Simulation summary

| formula | case | method | remark | result |
|---|---|---|---|---|
| a-InGaZnO (In:Ga:Zn = 3:1:2) | O atom (bonded to 2 In and 2 Zn; 3.07 Å from the defect) at an O vacancy holding two H (charge 0; as two H on metals; the missing O was bonded to 1 In, 1 Ga and 2 Zn; nearest metals Zn at 1.9 Å, Ga at 1.9 Å, Zn at 2.2 Å, In at 2.8 Å and Ga at 3.4 Å) | r²SCAN | not checked against measurements; a learned potential made the glass; with the core hole its sign may differ | initial-state O 1s core-level shift (CLS) from the mean O binding energy in the defect-free film -0.19 eV; O 1s binding energy shift without final-state effects, relative to the same atom in the absence of the defect -0.09 eV |
| bare alpha-Al2O3 (0001) | O atom (bonded to H and C, and to Al of the surface; donating an H bond to O) of intact adsorbed acetylacetone (enol), adsorption density 0.73 nm⁻² | r²SCAN+rVV10 | at best metastable, as a reacted form is lower | oxygen–hydrogen bond length 1.00 angstrom; oxygen–carbon bond length 1.35 angstrom; O–Al bond length to the surface 2.15 angstrom; H-bond distance between its own H and the accepting O atom 1.96 angstrom; height relative to the topmost heavy atom of the surface before adsorption 2.1 angstrom |